| compound | space group | method | result |
|---|---|---|---|
| tetragonal TlBa₂NbO₆ | I4/m | G0W0 with the Wannier-Mott model (from r2SCAN) | lowest direct excitonic transition energy from G₀W₀ and the Bethe–Salpeter equation 3.59 eV |
| tetragonal KBa₂AgO₄ | P4/mmm | G0W0 with the Bethe-Salpeter equation (from r2SCAN) | lowest direct excitonic transition energy from G₀W₀ and the Bethe–Salpeter equation 2.37 eV; binding energy of the lowest-lying singlet exciton with one-shot GW energies 1.29 eV |
| Li2ZrTeO6 | R3 | G0W0 with the Bethe-Salpeter equation (from r2SCAN) | lowest direct excitonic transition energy from G₀W₀ and the Bethe–Salpeter equation 5.06 eV; calculated exciton binding energy Eb accounted for in the optical band gap 0.94 eV |
| rhombohedral Ba₂Ag₂Te₃ | R3̄m | G0W0 with the Wannier-Mott model (from r2SCAN) | lowest direct excitonic transition energy from G₀W₀ and the Bethe–Salpeter equation 2.30 eV |